DFT results

tetragonal barium manganese cadmium oxide Ba$_{2}$MnCdO$_{4}$ [P4/mmm], (001) plane strained biaxially by +2.4% by PBEsol (remark: doubtful) → strain energy 10.80 meV atom⁻¹
orthorhombic BaHfO$_{6}$SnSr [Pmmm], uniaxial strain ε = -1.6% along [010] by PET-OMAD-S (machine-learned potential) → strain energy 2.666 meV atom⁻¹, stress along the uniaxial loading direction (positive for tension) -3.848 GPa
Ba2CaOsO6 [Fm-3m], +2.25% biaxial strain in the (111) plane, other dimensions held by PET-OMat-S (machine-learned potential) → strain energy 11.04 meV atom⁻¹, average in-plane stress (tensile positive) 4.895 GPa
Sn2PtS2Se4, sheet, +3.2% biaxial strain in its plane by PBEsol → strain energy 20.61 meV atom⁻¹, avg. in-plane σ$_{2D}$ (tension > 0) 2.532 N/m
BaFeCoAs2 [I-4m2], +1% biaxial strain in the (001) plane by PET-OMat-S (machine-learned potential) → strain energy 1.534 meV atom⁻¹, average in-plane stress (tensile positive) 1.320 GPa
monoclinic Mo$_{3}$S$_{6}$Se$_{2}$Ta [Pm], (001) plane strained biaxially by +2% by PBE+D3(BJ) → strain energy 11.18 meV atom⁻¹, average in-plane stress (tensile positive) 4.723 GPa
AlSb [F-43m], -0.8% biaxial strain in the (001) plane by PBEsol → strain energy 0.961 meV atom⁻¹, average in-plane stress (tensile positive) -0.661 GPa
tetragonal AsFe$_{2}$, under biaxial strain of +1.5% in the (001) plane, other dimensions fixed by PET-OMat-S (machine-learned potential) → strain energy 3.934 meV atom⁻¹, average in-plane stress (tensile positive) 3.106 GPa
trigonal ordered Cd$_{0.5}$Zn$_{0.5}$Se$_{0.5}$Te$_{0.5}$ [P3m1], (0001) plane strained biaxially by +1% by PET-OMat-S (machine-learned potential) → strain energy 1.344 meV atom⁻¹, average in-plane stress (tensile positive) 0.717 GPa
trigonal Ag$_{6}$Se$_{5}$Te [P3m1], (0001) plane strained biaxially by -1.5% by MACE-MPA-0 (machine-learned potential) → strain energy 1.876 meV atom⁻¹, average in-plane stress (tensile positive) -0.760 GPa
rhombohedral GeTe, (0001) plane strained biaxially by +0.8% by PBEsol → strain energy 0.976 meV atom⁻¹, average in-plane stress (tensile positive) 0.787 GPa
B1 NZr, (001) plane strained biaxially by +1.2% by PET-MAD-S 1.6 (machine-learned potential) → strain energy 5.589 meV atom⁻¹, average in-plane stress (tensile positive) 5.912 GPa
trigonal ordered Ge$_{0.875}$Sn$_{0.125}$ [P3m1], (0001) plane strained biaxially by +3% by PBE (remark: doubtful) → strain energy 17.22 meV atom⁻¹
monoclinic ordered Na$_{0.5}$Li$_{0.5}$IrO$_{2}$ [P2/m], (010) plane strained biaxially by -2.4% by SevenNet-0 (machine-learned potential) → strain energy 4.365 meV atom⁻¹, average in-plane stress (tensile positive) -2.687 GPa
HfPtSe4 [C2/m], +2% biaxial strain in the (100) plane, other dimensions held by vdW-DF-C09 → strain energy 7.436 meV atom⁻¹, average in-plane stress (tensile positive) 2.555 GPa
rhombohedral intermetallic Ta$_{3}$V$_{8}$W [R3m], (0001) plane strained biaxially by +2.4% by PET-OMat-S (machine-learned potential) → strain energy 12.73 meV atom⁻¹, average in-plane stress (tensile positive) 5.569 GPa
hexagonal ordered Si$_{0.5}$Ge$_{0.5}$ [P$\bar{6}$m2], uniaxial strain ∥ [11$\bar{2}$0]: +2%, transverse dimensions constant by PET-OMat-S (machine-learned potential) → strain energy 3.763 meV atom⁻¹, stress along the uniaxial loading direction (positive for tension) 2.741 GPa
Ti3MoSi3Ge [Pm], -3% uniaxial strain along [100] by PET-MAD-S 1.6 (machine-learned potential) → strain energy 3.780 meV atom⁻¹, stress along the uniaxial loading direction (positive for tension) -3.077 GPa
trigonal F$_{5}$Li$_{2}$OSb [P3$_{1}$], (0001) plane strained biaxially by +1.6% by MACE-MPA-0 (machine-learned potential) → strain energy 1.390 meV atom⁻¹, average in-plane stress (tensile positive) 1.122 GPa
orthorhombic O$_{2}$Si [C222$_{1}$], (001) plane strained biaxially by +2% by non-SCC DFTB (tight binding) → strain energy 2.657 meV atom⁻¹, average in-plane stress (tensile positive) 1.533 GPa
NaCl-type HLi, uniaxial strain ε = -1.6% along [111] by PET-OMAD-S (machine-learned potential) → strain energy 0.532 meV atom⁻¹, stress along the uniaxial loading direction (positive for tension) -1.368 GPa
hexagonal ILiO$_{3}$ [P6$_{3}$], (0001) plane strained biaxially by +1% by MACE-MPA-0+D3(BJ) (machine-learned potential) → strain energy 1.005 meV atom⁻¹, average in-plane stress (tensile positive) 1.216 GPa
trigonal ordered WS$_{0.25}$Se$_{1.75}$ [P3m1], under biaxial strain of +2% in the (0001) plane, other dimensions fixed by GFN1-xTB (tight binding) → strain energy 9.474 meV atom⁻¹, average in-plane stress (tensile positive) 3.908 GPa
trigonal ordered Ge$_{0.5}$Si$_{0.5}$C [P3m1], (11$\bar{2}$0) plane strained biaxially by +3.6% by PBEsol (remark: doubtful) → strain energy 43.09 meV atom⁻¹